First-principles data

Crystal	Functional	Remark	Result
Cu self-diffusion along the Σ9 (114)[1-10] symmetric tilt grain boundary in fcc Cu	DFT-r2SCAN	this method missed its lab check	activation energy including any defect formation (along [1-10]) 1.15 eV; activation energy including any defect formation (along [22-1]) 1.48 eV; activation energy in the easiest direction minus the bulk's -0.81 eV
Ni diffusion along the Σ3 (111)[1-10] symmetric tilt grain boundary in bcc W	DFT-PBEsol	the same calculation in r2SCAN missed its lab check	activation energy including any defect formation (along [1-10]) 2.64 eV; activation energy including any defect formation (along [11-2]) 2.64 eV; activation energy in the easiest direction minus the bulk's -2.13 eV; activation energy in the easiest direction minus the bulk's, plus the segregation energy -3.99 eV
Cl diffusion along the Σ3(112)[1-10] symmetric tilt GB in bcc Mo	DFT-PBEsol	the same calculation in r2SCAN missed its lab check	activation energy including any defect formation (along [1-10]) 2.47 eV; activation energy including any defect formation (along [11-1]) 2.50 eV; activation energy in the easiest direction minus the bulk's -0.69 eV; activation energy in the easiest direction minus the bulk's, plus the segregation energy -1.19 eV
Ru self-diffusion along the Σ7 (21-30)[0001] symmetric tilt grain boundary in hcp Ru	RPBE	the same calculation in r2SCAN missed its lab check	activation energy including any defect formation (along [0001]) 1.99 eV; activation energy including any defect formation (along [4-510]) 2.99 eV